Pb2MnN2 (lead manganese nitride) in I4/mmm; r2SCAN+rVV10; electronic density of states near the Fermi level (within about 0.2 eV): 0.285 states/eV per atom; largest local magnetic moment (spin contribution): 3.559 Bohr magnetons
CoRuAl2 intermetallic in P4/mmm, at 6 gigapascals; TPSS; electronic density of states near the Fermi level (within about 0.2 eV): 0.473 states/eV per atom; average v_F: 4.492 10⁵ m/s
WMoRuCo in Pmmm, on the lattice of NbMoRuCo; TPSS; electronic density of states near the Fermi level (within about 0.2 eV): 0.798 states/eV per atom; average v_F: 5.262 10⁵ m/s; largest local magnetic moment (spin contribution): 0.000 Bohr magnetons
CdMnTe2 (cadmium manganese telluride) in P4/mmm; DFT-r2SCAN (remark: not the ground state); electronic density of states near the Fermi level (within about 0.2 eV): 0.210 states/eV per atom; average v_F: 5.426 10⁵ m/s; spin polarization near the Fermi level: 79.09 %; largest local magnetic moment (spin contribution): 4.375 Bohr magnetons
NbAlN2 in P3m1, on the lattice of WAlN2; WC; electronic density of states near the Fermi level (within about 0.2 eV): 0.547 states/eV per atom; average v_F: 2.441 10⁵ m/s
Cd2AsCl in P-6m2; DFT-r2SCAN; electronic density of states near the Fermi level (within about 0.2 eV): 0.215 states/eV per atom; average v_F: 3.512 10⁵ m/s
Li2AgSbO4 in P-6m2; DFT-PBEsol; electronic density of states near the Fermi level (within about 0.2 eV): 0.236 states/eV per atom
WMoN2 (tungsten molybdenum nitride) in P-3m1, +2.4% biaxial strain parallel to (0001), zero out-of-plane strain; DFT-PBEsol; electronic density of states near the Fermi level (within about 0.2 eV): 0.453 states/eV per atom; average v_F: 7.061 10⁵ m/s; strain energy: 29.66 meV/atom; mean biaxial stress (tension positive): 18.75 GPa
PtNiGeSi in P21/m, under +4.5% shear between [001] and [010]; optB88-vdW; electronic density of states near the Fermi level (within about 0.2 eV): 0.370 states/eV per atom
TiVSi4 (titanium vanadium silicide) in Amm2; DFT-PBEsol; electronic density of states near the Fermi level (within about 0.2 eV): 0.505 states/eV per atom
LaRhGe3 (lanthanum rhodium germanide) in I4mm; PBE+SOC; electronic density of states near the Fermi level (within about 0.2 eV): 0.327 states/eV per atom
B2NSb in R3m; DFT-PBEsol; electronic density of states near the Fermi level (within about 0.2 eV): 0.210 states/eV per atom; average v_F: 4.823 10⁵ m/s